Compound	Symmetry	System	Theory	Remark	Result
monolayer H-WTe2 on a polar monolayer of α-In2Se3	-	2×2 on √3×√3 cells, rotated by 30°, the polar layer strained to fit, as the polar layer's dipole switches from away from H-WTe2 to toward it	rev-vdW-DF2 with spin-orbit coupling	not checked against measurements; rough, as the gap is nearly or fully closed	change in the mean electrostatic potential at H-WTe2's atoms relative to the polar layer's 0.724 V
Si(100)-2×1:H, with a single H on every dimer atom	-	reaction Si-H* + Si2Cl6 → Si-Si(SiCl3)Cl2* + HCl, slab cell with a surface area of 1.18 nm²	r2SCAN+rVV10	-	dTS(H–Cl) of the bond formed in the reaction 1.88 angstrom; Si-Si separation at the saddle point (bond formed in the reaction) 2.73 angstrom; dTS(Si–H) of the bond cleaved in the reaction 1.74 angstrom; dTS(Si–Cl) of the bond cleaved in the reaction 2.93 angstrom; lower bound on the imaginary frequency of the transition state 526 cm⁻¹
Al2SiO5 glass	-	reaction Si-O + H2O → Si-OH + H-O of one molecule with one Si-O bond, single site chosen for a low-energy product: bond length 1.61 Å, Si under attack bound to 4 O, departing O bound to 1 Si and 1 Al with a bond angle of 113°	r2SCAN+rVV10	barely checked against measurements; a learned potential made the glass; other bonds change too; probably about 0.2 eV too low, to judge by coupled cluster on molecules; the search is unsure in glasses with a metal; the highest of 2 saddles; includes the molecule's move from another atom, where it may react more easily; a higher saddle may lie on the way	barrier height from the molecule's lowest-energy configuration adjacent to the bond 1.99 eV
the reaction Zn(C2H5)(dmap)* → Zn(dmap)* + C2H5* on Cu(111)	-	dmap: 1-dimethylamino-2-propoxide	rev-vdW-DF2	this method puts whole depositions too far uphill	reaction energy with each species adsorbed separately 0.06 eV
wurtzite Al0.67Sc0.33N with B on 16.7% of the cation sites	-	(0001) film at -2% biaxial strain, one quasi-random Al24Sc16B8N48 cell	r2SCAN+rVV10	-	average Born dynamical charge of Al transverse to the c axis 2.63 e; mean transverse (Born) effective charge Z*T of Al for displacement and polarization along c 2.76 e; average Born dynamical charge of Sc transverse to the c axis 3.21 e; mean transverse (Born) effective charge Z*T of Sc for displacement and polarization along c 3.32 e; average Born dynamical charge of B transverse to the c axis 2.52 e; mean transverse (Born) effective charge Z*T of B for displacement and polarization along c 2.17 e
dipalladium silicide	P-62m	one F atom captured by the Si monovacancy, energetically preferred site on the Si sublattice	DFT-r2SCAN	not checked against measurements	log10 of the vacancy concentration per host atom required to trap 50% of the F at 100 °C -10.2; log10 of the vacancy concentration per host atom required to trap 50% of the F at 400 °C -6.0; log10 of the vacancy concentration per host atom required to trap 50% of the F at 800 °C -4.0
180° domain wall on the (010) plane of Pca2_1 Hf0.5Zr0.5O2	-	with the tetragonal pattern kept and the polar layers shifted by half a cell, cations ordered in planes that alternate along b	r2SCAN+rVV10	not checked against measurements	polarisation jump ΔP across the wall, oxygen not leaving its cation tetrahedron 108.1 μC/cm2; expansion normal to the domain wall 8 pm
the reaction Ta(NH3)Br* → Ta(NH2)Br* + H* on N-terminated ε-TaN(10-11)	-	-	r2SCAN+rVV10//rev-vdW-DF2	the same calculation in rev-vdW-DF2 missed its lab check	activation barrier relative to the adsorbed reactant 0.56 eV
Al3Sc deposition on Al3Sc(111) (mixed Al/Sc termination) by two-step ScI3–Al(CH3CH(CH2)CH3)3 thermal ALD cycles	-	doses: 10 Pa for 2 s then 100 Pa for 10 s, with 5 s purges	a mean-field microkinetic model on r2SCAN+rVV10//rev-vdW-DF2 (worse than guessing on published processes)	this model missed its lab check; the cycles deposit an excess of the co-reactant's metal, with solid C favoured; the co-reactant alone keeps depositing its own metal	net Al gain per ALD cycle at a substrate temperature of 300 °C 830 atoms/nm²; net Sc gain per ALD cycle at a substrate temperature of 300 °C 0.14 atoms/nm²
the 180° domain wall on (11-20) in wurtzite ZnO	-	the armchair inversion boundary, at +3% biaxial strain across the polar axis	r2SCAN+rVV10	-	average bond length of Zn in the domain interior 1.988 angstrom; mean bond length dav of Zn in the domain-wall layer 1.990 angstrom; mean zinc bond length at the transition state of the moving domain wall 2.003 angstrom
TiSi2	Fddd	C54 structure, axes b < a < c, in tension along [110], other stresses relaxed	DFT-r2SCAN	-	dilatation at 1% applied strain in tension 0.8 %; dilatation at 2.5% applied strain in tension 2.0 %; dilatation at 5% applied strain in tension 4.2 %; dilatation at 7.5% applied strain in tension 6.3 %; dilatation at 10% applied strain in tension 8.3 %; dilatation at 12.5% applied strain in tension 10.3 %
HfO2/SiO2 on Si(110)	-	O atom (bonded to 1 Si at 1.62 Å and 1 Hf at 2.03 Å with an angle of 124°; 2.9 Å from the defect's centre; 0.8 Å into the amorphous HfO2 from the SiO2/HfO2 interface nearest the channel's upper face) at an O vacancy (charge 0; 1.6 Å into the amorphous SiO2 from the SiO2/HfO2 interface nearest the channel's upper face) in a stack	HSE06 ΔSCF	atoms' shifts narrowly missed their lab check; one small model of the interface; includes this model's interface dipole	O 1s core-level shift relative to the mean binding energy inside the defect-free amorphous SiO2 on the channel's upper face -1.11 eV
amorphous SiO2 with 4.1 OH per nm²	-	Cl atom (bonded to Hf; accepting an H bond from O; one of 4 alike) of intact adsorbed HfCl4, coverage 0.69 per nm²	r2SCAN on r2SCAN+rVV10 geometries	one small patch, and a learned potential made the glass; the surface is metastable, as it has a lower form	Bader atomic charge q(Cl) in the electronic ground state -0.66 e; net Bader charge of the core-ionized chlorine atom, core-hole charge included 0.06 e; ΔN_Bader of the adsorbate (core-hole state minus ground state, overestimates charge transfer) 0.11; initial-state ΔBE(Cl 2p3/2) range across like atoms (max − min) 0.15 eV
ruthenium monosilicide	Pm-3m	randomly distributed Si vacancies, 24% of Si sites, equivalent to 11.8 per 100 total lattice sites	DFT-PBEsol	-	closest Si···Si contact 2.62 angstrom; shortest Si–Ru distance 2.33 angstrom; closest Ru···Ru contact 2.39 angstrom
polar orthorhombic (space group No. 29) ZrO2 co-substituted with Y (12.5% of cation sites) and Ti (6.25% of cation sites) plus compensating O-site vacancies (3.12% of O sites)	-	no applied stress, one SQS realization with cell contents Zr26Y4Ti2O62	r2SCAN+rVV10	the polar phase is strongly distorted	mean Bader net atomic charge on yttrium 2.25 e; mean Bader net atomic charge on zirconium 2.68 e; mean Bader net atomic charge on titanium 2.33 e; mean Bader net atomic charge on oxygen -1.34 e
gas-phase reaction WO(NMe2)4 → WO(NMe2)3 + NMe2	-	-	PBE0-D3(BJ)	-	d(W-N) to the leaving ligand in the reactant 2.017 angstrom; cumulative Wiberg-Mayer bond order of the leaving ligand to the remaining fragment 0.84; relaxed force constant of the bond that breaks 290 N/m; Bader fragment charge of the leaving ligand before dissociation -0.45 e; ΔE_elec for dissociation into unrelaxed fragments 334 kJ mol⁻¹